Computed values

ditantalum silicide in I4/mcm, No. 140, random vacancies on the Si sublattice, concentration 19% on the silicon sublattice, 6.2 per 100 sites overall | DFT (PBEsol) | calculated density 13.9 g cm⁻³ | (V − V_perfect)/V_perfect at equal number of lattice sites (uncertainty ≥ 0.5 pp) -2.8 %
amorphous Ta2O5 with 4.7 OH per nm², reaction MoO2Br2 → MoO2Br* + Br*, 1.27 nm² cell | rev-vdW-DF2//r2SCAN+rVV10 (remark: r2SCAN+rVV10 missed its lab check on barriers; a higher saddle may lie on the way; includes a surface proton's move; one patch of a glass that a learned potential made; other bonds change too; the saddle may be that of another motion; the slab has a lower form) | energy barrier with respect to the adsorbed state 0.12 eV
(0001) face of beta-Si3N4 carrying 6.0 NH2 sites and 6.0 NH sites per nm², band of the antisymmetric N-C stretch of CH3 bonded to N (mixed with the skeletal bend at Si bonded to C and three N; 2 modes per cell) at the reacting site after the step N-H* + SiMe2(NMe2)2 → N-SiMe(NMe2)2* + CH4, 1.5 nm² supercell | r2SCAN+rVV10 (remark: such values missed their lab check in r2SCAN+rVV10; the product may have lower forms) | intensity-weighted centroid of the harmonic frequencies 1191 1/cm | harmonic frequency with H replaced by D 1180 1/cm
gas-phase reaction CoI(CO)4 → Co(CO)4 + I | a collision-limit estimate on ωB97M(2)//PBE0-D3(BJ) (remark: not checked against measurements; far from the other functionals) | log₁₀ of the upper-bound high-pressure-limit rate coefficient in s⁻¹ at 200 °C -4.2 | log₁₀ of the upper-bound high-pressure-limit rate coefficient in s⁻¹ at 300 °C -0.5 | log₁₀ of the upper-bound high-pressure-limit rate coefficient in s⁻¹ at 400 °C 2.1
hafnium zirconate in Pc, No. 7, point defect Si_{Hf}, polar orthorhombic phase, Hf and Zr in alternate (001) planes, charge 0, C1 symmetry, local vibrational mode: the 3rd highest of 3, mostly of atoms other than the defect's Si | r2SCAN meta-GGA (remark: its lab check passed, but had no case like this; the structure may be metastable in r2SCAN) | vibrational frequency in the harmonic approximation 852 1/cm | ω_harm (defect ²⁸Si → ³⁰Si) 851 1/cm
amorphous Ga-Zn-O with Ga:Zn = 1:1, Zn atom (neighbours O at 1.98, 2.01 and 2.09 Å; nearest metal Zn at 2.73 Å; 1.57 Å from the defect) with the most spin in its sphere at an O vacancy (charge +1; the missing O was bonded to 1 Ga and 2 Zn; nearest metals Zn at 1.6 Å, Zn at 2.0 Å, Ga at 2.8 Å, Ga at 3.2 Å and Ga at 3.4 Å) | LAK on r2SCAN geometries (remark: a learned potential made the glass; this form is never the stable one in HSE06) | s contribution to the local spin moment in the PAW sphere 0.142 electrons | l = 1 projected spin population in the atom's PAW augmentation sphere 0.077 electrons | on-site d spin population (PAW sphere) -0.011 electrons
Si(100)-(2×1), with one OH and one H on each dimer, and every OH on the same side of the row, C atom (bonded to 3 H and Al; one of 2 alike) of intact adsorbed AlMe2Cl, coverage 0.85 per nm² | r2SCAN on r2SCAN+rVV10 geometries | ground-state Bader charge of C -0.71 e | Bader atomic charge q(C) in the core-hole final state, hole charge counted -1.39 e | Bader electrons gained by the adsorbate upon core-hole creation (overestimates the charge transfer) 0.08
Ga-doped monoclinic ZrO2 (P21/c) with Ga on 6.25% of cation sites and charge-compensating vacancies on 1.56% of O sites, coherent with the (111) plane of the polar phase at +3% biaxial strain, in its own most stable orientation, one SQS supercell (Zr30Ga2O63) | DFT-LDA (remark: not checked against measurements) | mean static dielectric constant at fixed strain 22.1 | static ε^S33 in the film frame, long axis at ~55° and twofold axis at ~55° to the film normal, normal within the obtuse monoclinic angle 21.8 | average high-frequency dielectric constant ε∞ 5.37 | smallest principal component of the clamped static dielectric tensor 19.4 | middle principal static relative permittivity at fixed strain 21.7 | largest principal static dielectric constant at fixed strain 25.2
the gas-phase dissociative ionization e⁻ + HCOOMe → OCH3⁺ (rearranged) + HCO + 2 e⁻, parent molecule: methyl formate | ωB97M-V//ωB97X-D3(BJ) | reaction threshold energy from thermochemistry at 0 K 11.38 eV
gas-phase conversion of Ir(acac)(cod) to Ir(SiH3)2(acac)(cod) via oxidative addition of Si2H6, acac: acetylacetonate, cod: 1,5-cyclooctadiene | r2SCAN-D4//ωB97X-D3(BJ) (remark: the same calculation in ωB97M-V missed its lab check on activation energies) | 298 K activation enthalpy for the singlet channel measured from the separated-reactant asymptote 37.5 kJ mol⁻¹
amorphous Ta4N5 with one Ta atom replaced by Hf, averaged over sites | r2SCAN meta-GGA (remark: not checked against measurements; a learned potential made the glass) | E_f of the substitutional defect relative to bulk Hf and bulk Ta -1.19 eV
WSi2 in I4/mmm, B trapped at a vacancy of W | RPBE on rescaled r2SCAN geometries (remark: not checked against measurements) | log10 of the vacancy concentration per host atom required to trap 50% of the B at 100 °C -12.0 | log10 of the vacancy concentration per host atom required to trap 50% of the B at 400 °C -7.1 | log10 of the vacancy concentration per host atom required to trap 50% of the B at 800 °C -4.8